[ωB97M-V/SMD//B3LYP-D4] the first intermediate in the aqueous cleavage of the Si-O bond of SiF3-OSi(OH)3 (a cluster model of SiO2) by HF2⁻, no further explicit waters, etchant at 1 mol/L, associative path; at this point: adduct: Wiberg bond order (WBO) of the silicon–oxygen bond to the leaving group = 0.67, IAO partial charge of the central Si = 2.06 e, leaving-oxygen IAO charge = -1.03 e